When holes in CdC7H2O6·3H2O (P1) is calculated with r2SCAN+SOC, the Seebeck coefficient at 600 K (doping 1e+18 per cm³) is 765 μV/K, the Seebeck coefficient at 600 K (doping 1e+19 per cm³) is 567 μV/K, the Seebeck coefficient at 600 K (doping 1e+20 per cm³) is 369 μV/K and the Seebeck coefficient at 600 K (doping 1e+21 per cm³) is 172 μV/K. When Ta4Ir5Sb5 (I-4) is calculated with r²SCAN, the largest Pockels coefficient is 0.54 pm/V, the largest n3r is 34.7 pm/V and the largest n3r over the permittivity along the field is 1.57 pm/V.